Simulation summary

Ti5GeN4 in P6_3/mmc | DFT (r2SCAN) | bulk modulus 237 GPa
(112)-oriented α″-Fe8N surface | DFT (r2SCAN) | work function 4.24 eV
ilmenite-type zinc metastannate in R-3 | DD-RSH-CAM with spin-orbit coupling | calculated excess of the least direct gap over the band gap by DD-RSH-CAM 0.10 eV
Au (gold) in Im-3m | DFT (r2SCAN) | magnetic moment 0.00 μB/atom
GaPSe4 in P-42c | hybrid DFT (HSE06) | calculated least direct gap 2.24 eV | calculated band gap with spin-orbit coupling 2.17 eV
Dy3InSe2 in P-3m1, elements: metals | r2SCAN+rVV10 | energy of the cheapest swap of two unlike atoms 3.17 eV
Ta24W7Ge in Fm-3m | DFT (r2SCAN) | bulk modulus 223 GPa
CaPbO3 in P-1 | the study of doping limits (r2SCAN, against HSE06's band edges) | n-type doping limit below the conduction-band bottom -0.42 eV | p-type doping limit above the valence-band top 1.48 eV